Computed values

A surface Hf atom (bonded to 5 O and F, and to O of the adsorbate; 3.4 Å below the adsorbate-free surface's top heavy atom) beside intact adsorbed MoO2Cl2 on F-terminated amorphous HfO2 (6.7 F nm⁻²) (θ = 0.84 nm⁻²) was studied in r2SCAN+rVV10 (remark: one small patch, and a learned potential made the glass; the surface is metastable, as it has a lower form; at best metastable, as a reacted form is lower), where its length of the shortest hafnium–oxygen bond equals 1.96 Å, its Hf-O bond length (max) equals 2.39 Å, its bonded Hf–F distance equals 2.12 Å and its distance from surface Hf to the bonded O atom of the adsorbate equals 2.39 Å.